First-principles data

r2SCAN+rVV10 predicts that a gain peak (mostly the O-H stretch of OH bonded to Si) in the infrared difference spectrum (after less before, reacting groups only, field normal to the surface, 20 cm-1 line width) of the step O-SiMe3* + MoO2Cl2 → O-MoO2Cl* + SiMe3Cl (earlier: SiMe3(NMe2) binds at O-H and loses NMe2 as HNMe2) on α-cristobalite SiO2(101) with 4.9 single silanols per nm² (1.6 nm² cell) (remark: not checked against measurements; the product may have lower forms) has a height-matched single-line IR intensity gained per simulation cell of 42 km/mol.
r2SCAN + T-matrix and Boltzmann transport predicts that P at an interstitial site (P<sub>i</sub>) in magnesium oxide ([defect] = 1×10²⁰ cm⁻³, q = -1, ignoring scattering from mobile carriers) (remark: this method missed its lab check on dopants that give free carriers; the defect's scattering is probably a little low) has a κ<sub>lat</sub>(200 K) of 41.2 W/mK, a κ<sub>lat</sub>(400 K) of 25.1 W/mK and a κ<sub>lat</sub>(600 K) of 17.9 W/mK.
rev-vdW-DF2 with HSE06 band edges gives a K-for-Hf substitution (KHf) in ordered Hf<sub>0.5</sub>Zr<sub>0.5</sub>O<sub>2</sub> (space group Cmmm) (atoms exchanged with reservoirs of the pure elements) (remark: not checked against measurements) an E<sub>form</sub> (E<sub>F</sub> at midgap) of 7.96 eV and a defect charge state q (E<sub>F</sub> at midgap) of -3 e.
r2SCAN+rVV10 gives initially unpassivated rhodium (100) surface with hydrogen adsorbed to an areal density of 10.5 atoms/nm² (periodic surface cell, 1.15 nm² in area) (remark: from a provisional projection; its electronic state is in doubt; r2SCAN+rVV10's magnetism here may be an artefact) an ICOHP(H-Rh), mean for added H bonded to 2 Rh of -2.17 eV and a mean BO(H–Rh) by ICOBI, added H bonded to 2 Rh of 0.34.
B3LYP-D4/C-PCM predicts that the second transition state in the aqueous oxidation of the Si-Ge bond of SiH2-Ge on an edge of a ten-atom cage cut from silicon and capped with H, as on a (100) face, with Si elsewhere (a cluster model of SiGe) by HO2⁻ (3 further explicit waters, etchant at 1 mol/L, multistep oxidation; at this point: Ge-O forms, Si-Ge breaks and O-O breaks) has a length of the Si–Ge bond to the leaving group of 2.904 Å and a modulus of the imaginary frequency ω<sub>i</sub> of 380 1/cm.
transition-state theory with Eckart tunneling on ωB97M-V//ωB97X-D3(BJ) gives the gas-phase oxygen transfer Ru(CH3)Cp(CO) + N2O → RuO(CH3)Cp(CO) + N2 (remark: this method missed its lab check on rates; spin-contaminated; needs a change of spin, so may be far slower; a far lower saddle may exist) a log10 of the per-collision reaction probability for the singlet pathway at 100 °C in the high-pressure limit of -13.0, a log10 of the per-collision reaction probability for the singlet pathway at 200 °C in the high-pressure limit of -11.3, a log10 of the per-collision reaction probability for the singlet pathway at 300 °C in the high-pressure limit of -10.1 and a log10 of the per-collision reaction probability for the singlet pathway at 400 °C in the high-pressure limit of -9.3.
HSE06//r2SCAN+rVV10 predicts that the removal of one surface atom as NH3(g) on (0001)-oriented AlN with OH (θ = 0.75) and H<sub>2</sub>O (θ = 0.25) preadsorbed on separate top Al atoms, plus HCl adsorbed at an areal density of 4.0 × 10¹⁴ cm⁻² (periodic surface cell, 1.00 nm² in area) (remark: not checked against measurements; a rebuilt layer, which a real surface needn't reach; an upper bound; the polar slab has an unscreened field; the starting surface has a lower form) has a removal energy at the easiest site found, with any ligands taken from the surface of 2.18 eV.
PBEsol on rescaled r2SCAN geometries predicts that a freestanding [2-1-10]-oriented nanowire, 1.08 nm in diameter, of niobium disilicide (space group P6<sub>2</sub>22) (30-atom Nb<sub>10</sub>Si<sub>20</sub> repeat unit, axial transport at 300 K) (remark: not checked against measurements; partly reconstructed from the ideal cut; functionals differ widely on its moments; its moments gain little, and may vanish with more k-points; very sensitive to the Fermi level) has a conductance in the ballistic limit of 2.01 G₀, a ballistic conductance per unit area of 0.171 ×10¹⁵ S/m², a specific ballistic conductance (G/A) divided by its bulk value of 0.476 and a CRTA conductivity divided by the bulk value at identical τ of 0.210.
harmonic transition-state theory on r2SCAN+rVV10//rev-vdW-DF2 predicts that the reaction Co(PF3)4* → Co(PF3)3* + PF3* on Co(0001) (remark: the same calculation in rev-vdW-DF2 missed its lab check on barriers; its magnetic state may differ from rev-vdW-DF2's) has a log10 k<sub>fwd</sub> (s⁻¹) at 200 °C of 5.5, a log10 k<sub>fwd</sub> (s⁻¹) at 300 °C of 6.9 and a log10 k<sub>fwd</sub> (s⁻¹) at 400 °C of 7.8.
harmonic transition-state theory on r2SCAN+rVV10//rev-vdW-DF2 predicts that SiClCH3* → SiCH3* + Cl* on the Si-terminated Mo5Si3(110) surface (remark: the same calculation in rev-vdW-DF2 missed its lab check on barriers) has a log10 k<sub>fwd</sub> (s⁻¹) at 200 °C of 4.4, a log10 k<sub>fwd</sub> (s⁻¹) at 300 °C of 5.9, a log10 k<sub>fwd</sub> (s⁻¹) at 400 °C of 6.9 and a log10 k<sub>b</sub> (s⁻¹ per site, unit coverages) at 300 °C of 2.0.
optB88-vdW//rev-vdW-DF2 gives the reaction Al(CH3)2Cl* → Al(CH3)Cl* + CH3* on Al-terminated θ-CuAl2(001) precovered with 2.2 hfac per nm² (1.83 nm² cell, hfac: hexafluoroacetylacetonate) (remark: the same calculation in rev-vdW-DF2 missed its lab check on clean surfaces' barriers; the layer has a lower arrangement that the search missed; counts from the reactant's rearranged layer; the top may be too high, as its layer is in a higher form than the reactant's; the search may have missed a lower arrangement of the layer; it binds differently on the clean surface; the clean surface's cell may differ in width) an E<sub>TS</sub>(covered) − E<sub>TS</sub>(clean), both relative to the gas phase of 0.48 eV.
r2SCAN with HSE06 band edges gives Ge on Se's site in MgZn7Se8 (space group F-43m) (an ordered alloy, on the 16e site with 4 Zn neighbours at a mean 2.47 Å) (remark: may be too deep; the host's gap may be too narrow) a (+2/+1) charge transition level above the VBM of 0.43 eV, a (+2/+1) charge transition level below the CBM of 2.06 eV, a (+1/0) charge transition level above the VBM of 0.67 eV and a (+1/0) charge transition level below the CBM of 1.82 eV.
DD-PBE0 on HSE06 geometries predicts that the F-Nb pair (F<sub>i</sub>–Nb<sub>Hf</sub>) in monoclinic hafnium oxide (charge -1, spin 1/2, about C1 symmetry, nucleus: Hf with 7 O at 2.04 to 2.26 Å, 3.44 Å from the atom with the most spin) (remark: hardly checked against measurements for such a metal; the isotropic part lacks core polarization) has a ¹⁷⁷Hf Fermi contact hyperfine interaction of 13.3 MHz and a ¹⁷⁷Hf dipolar HFC A<sub>dip</sub> (A∥ = A<sub>iso</sub> + 2A_dip) of -0.32 MHz.
r2SCAN ΔSCF on r2SCAN+rVV10 geometries gives an S atom (bonded to 2 O, and to 2 Ru of the surface) of intact adsorbed SO2 on (2×2)-O/Ru(0001) (0.25 ML, hcp hollow) (θ = 0.99 nm⁻²) a S 2p3/2 core-level binding energy relative to E<sub>F</sub> (calibrated against one experimental peak) of 164.88 eV.
PBEsol on r2SCAN geometries predicts that Si substituting for Ta in amorphous TaC (averaged over the different sites) (remark: not checked against measurements; a learned potential made the glass; some hops differ from the host atom's; only 1 site gave a value; sites were chosen for an easy hop of the host's atom) has a vacancy binding energy, E<sub>b</sub>, with a neighbouring Ta vacancy (positive if attractive) of 0.47 eV and an E<sub>a</sub>(vacancy hop) − E<sub>a</sub>(Ta self-hop), from barrier difference minus vacancy binding of -2.00 eV.
r2SCAN+rVV10 predicts that the etch step (*Ge)3GeH + I(g) → (*Ge)3Ge• + HI(g) (I• taking H) on Ge(111) surface with each topmost Ge atom bonded to one H atom (simulation box with 1.25 nm² in-plane area) (remark: not checked against measurements; without the halogen atom's spin-orbit coupling) has a ΔE<sub>ads</sub> prior to reaction (< 0 when bound) of -0.66 eV and a reaction energy from separated reactants to separated products of -0.25 eV.
HSE06 predicts that a Pt-for-Zr substitution (PtZr) in monoclinic zirconia (total magnetization (μB): 1 for q = -1, 0 for q = -2, metastable minimum for q = -2) (remark: one charge is never the lowest (negative U); such barriers missed their lab check, and real ones can be far lower) has a classical barrier to electron trapping by the defect in charge state -1, from configuration-coordinate curves of 0.03 eV and an electron capture barrier from Marcus theory (initial charge state -1) of 0.02 eV.
PBEsol on rescaled r2SCAN geometries predicts that a freestanding 3.11-nm-thick (111)-oriented thin film of iridium (space group Fm-3m) (14 layers of atoms, upper face decorated with ordered nitrogen adatoms (7.8 nm⁻²), J ∥ [10-1], T = 300 K) (remark: not checked against measurements) has a ballistic electrical conductance per unit width with a rigid -0.2 eV shift of the Fermi level of 59.0 G₀/nm, a ballistic electrical conductance per unit width with a rigid -0.1 eV shift of the Fermi level of 59.7 G₀/nm, a ballistic electrical conductance per unit width with a rigid +0.1 eV shift of the Fermi level of 57.6 G₀/nm and a ballistic electrical conductance per unit width with a rigid +0.2 eV shift of the Fermi level of 57.3 G₀/nm.
DD-r2SCAN predicts that the C-B pair (C<sub>i</sub>–B<sub>Si</sub>) in 4H-silicon carbide (space group P6<sub>3</sub>mc) (most stable geometry for each charge state) (remark: its two charges lie on unlike sites or axes; not checked against measurements) has a (0/-1) charge transition level above the VBM of 2.91 eV, a d(E<sub>T</sub> − E<sub>V</sub>)/dp, 0/-1 level of -5 meV/GPa and a pressure dependence of the (0/-1) level depth below E<sub>C</sub>, d(E<sub>C</sub> − E<sub>T</sub>)/dP of 8 meV/GPa.
transition-state theory with Eckart tunneling on ωB97M-V//ωB97X-D3(BJ) gives the gas-phase protolysis WH(NH2)Cp2 + NH3 → W(NH2)2Cp2 + H2 (remark: this method missed its lab check on rates) a log₁₀[k<sub>∞</sub>(100 °C)/(cm³ molec⁻¹ s⁻¹)] of -38.4, a log₁₀[k<sub>∞</sub>(200 °C)/(cm³ molec⁻¹ s⁻¹)] of -33.2, a log₁₀[k<sub>∞</sub>(300 °C)/(cm³ molec⁻¹ s⁻¹)] of -29.8 and a log₁₀[k<sub>∞</sub>(400 °C)/(cm³ molec⁻¹ s⁻¹)] of -27.3.
r2SCAN ΔSCF on r2SCAN+rVV10 geometries gives a C atom (in C6H16N2Zr; bonded to 2 H, N and C; one of 2 alike) of the adsorbed product of the step O-H* + O-Zr(NEtMe)3* → (O)2Zr(NEtMe)2* + HNEtMe (earlier: Zr(NEtMe)4 binds at O-H and loses NEtMe as HNEtMe) on hydroxylated hexagonal La2O3(0001), with 10.0 OH per nm² (coverage 0.83 per nm²) (remark: its lab check passed, but had no case like this; one of several forms of this termination; the surface is metastable, as it has a lower form; the product may have lower forms; a little less sure, as it converged slowly) a C 1s core-level binding energy (CLBE, from the surface's pre-adsorption vacuum level, aligned to one measured peak) of 289.13 eV.
RPBE on rescaled rev-vdW-DF2 geometries predicts that inward transport of boron atoms at the (110)-oriented copper surface (1.8 B atoms per nm², from the lowest-energy adsorption site to the lowest-energy subsurface site at depth ≤ 2.15 Å) (remark: not checked against measurements; the saddle leads to a state with a displaced host atom) has an overall activation energy (no ZPE) of 0.24 eV.
PBEsol ΔSCF on HSE06 geometries gives a C atom (bonded to 1 N at 1.47 Å and 3 Si at 1.87 to 1.90 Å; bonded to the added N; 0.7 Å into the 4H-SiC from the interface at the C face (000-1) of 4H-SiC) at a C dangling bond (backed by three Si) with added NH2 (charge 0; 0.6 Å into the amorphous SiO2 from the interface at the C face (000-1) of 4H-SiC) in a stack of SiO<sub>2</sub> on polar 4H-SiC surfaces (remark: atoms' shifts narrowly missed their lab check; one small model of the interface) a C 1s chemical shift relative to the same atom in the absence of the defect of 0.70 eV, an initial-state C 1s binding energy shift relative to the same atom in the defect-free structure of 0.81 eV and a final-state (screening) contribution to the C 1s binding energy shift relative to the same atom in the defect-free structure of -0.11 eV.
RPBE on r2SCAN geometries gives Mo on Ru's site in RuSi (space group Pm-3m) (remark: not checked against measurements; may not be converged with the cell's size) a heat of solution of molybdenum (references: bulk Mo and bulk Ru) of 0.69 eV.